Q: What does HSE06 give for As2 Ga3 In3 N3 P1 (P1) (remark: doubtful: it includes the strain energy of another functional's geometry)?
A: The excess enthalpy over a mechanical mixture of P31m In6N3PAs2 and P31m Ga6N3PAs2 is 64.04 meV atom⁻¹.